First-principles data

W$_{3}$Mo (Cmmm), at the lattice parameters of W$_{3}$Cr
functional: HISS
theoretical E$_{g}$: 0.00 eV

CaInAlCl$_{2}$F$_{4}$ (C2)
functional: DFT (PBEsol)
average volume per atom: 20.2 Å3/atom

Si$_{2}$GeAl (Cm)
functional: DFT (r2SCAN)
average volume per atom: 17.1 Å3/atom

CoNi3 (R-3m)
functional: MS-PBEl
remark: doubtful: it includes the strain energy of another functional's geometry
enthalpy of formation: -0.01 eV atom⁻¹